First-principles data

formula	symmetry	theory	result
K₂HfH₆	P6̄2m	r2SCAN	electron density of states mass 11 m_e; effective density of conduction states at 300 K 9.7e+20 per cm³; distance to the next conduction band 0.00 eV; hole mass 3.3 m_e; hole density of states mass 5.9 m_e; effective density of valence states at 300 K 3.6e+20 per cm³
C₁₁H₁₁IN₄O	P1̄	r2SCAN+rVV10	electron density of states mass 7.2 m_e; effective density of conduction states at 300 K 4.8e+20 per cm³; distance to the next conduction band 0.01 eV; hole density of states mass 20 m_e; effective density of valence states at 300 K 2.2e+21 per cm³; distance to the next valence band 0.14 eV